DFT results

rhombohedral SrGa2SnO6 [No. 148]
functional: HSE06
theoretical band gap: 4.91 eV

tetragonal Sr2Y5As5 [No. 139]
functional: r2SCAN
theoretical density: 4.63 g/cm3
formation energy with respect to competing phases: 21 meV per atom
cohesion energy: 4.70 eV/atom
DOS at E_F: 0.22 per eV per atom

Pt4Be3 [I4/mmm]
functional: r2SCAN
formation enthalpy: -0.72 eV/atom

cubic Li2PtBi [No. 216]
functional: r²SCAN+rVV10, for the best-conducting or the mean polarisation
remark: above a zero of ε1 at 2.04 eV that is too damped to count
lowest plasmon energy (best-conducting or mean polarization): 12.94 eV